Calculations on SiP2O7 (C2/c) with r2SCAN yield a strongest Raman line above 50 cm⁻¹ of 545 cm⁻¹, a scattering efficiency of the strongest Raman line above 50 cm⁻¹ of 36.5 10⁻⁹ per cm and steradian, a scattering efficiency of all the Raman lines above 50 cm⁻¹, longitudinal ones aside of 131.4 10⁻⁹ per cm and steradian, a share of the strongest Raman line in the spectrum's area of 28 % and a highest vibration at Γ, without the longitudinal shift of 1295 cm⁻¹. Experimentally, SiP2O7 (cubic, Pa-3) has a highest zone-centre phonon of 1234 cm⁻¹ (polycrystal, Ag mode, Raman spectroscopy).